Simulation summary

At the SevenNet-0 (machine-learned potential) level, monoclinic ordered Cs1.5K0.5AgBi (space group Pm) (remark: doubtful: it relaxed to a cell whose proportions differ from the given one's by over 8%) shows a bulk modulus K of 11 GPa.
According to SevenNet-l3i5 (machine-learned potential), triclinic Al3Ga3PN5 (space group P1) has a bulk modulus K of 148 GPa.
According to Stillinger-Weber (force field), HgZnSeTe (space group P3m1) has a bulk modulus K of 53 GPa.
According to PBE, Mg3La3Tl2Ga (space group P-6) has a bulk modulus K of 47 GPa.
According to PBEsol, rhombohedral NaSbSeTe (space group R3m) has a bulk modulus K of 35 GPa.
According to r2SCAN, rhombohedral ordered InAl0.5Ga0.5S3 (space group R3) has a bulk modulus K of 89 GPa.
At the MACE-MPA-0+D3(BJ) (machine-learned potential) level, monoclinic InSb3Se3Te3 (space group Cm) shows a bulk modulus K of 36 GPa.
At the PBEsol level, cubic Ca3NP (space group Pm-3m) shows a bulk modulus K of 68 GPa.